Computed values

According to r²SCAN, Cd substituting for In in InSn3 (I4/mmm) (1 in 9) has a substitutional energy of 0.14 eV.
At the GAM level, a substitutional S impurity at the Te site in Pd$_{7}$MgTe$_{2}$ (No. 69) (1 in 6) (remark: doubtful: it includes the strain energy of another functional's geometry) shows a substitutional energy of 0.85 eV.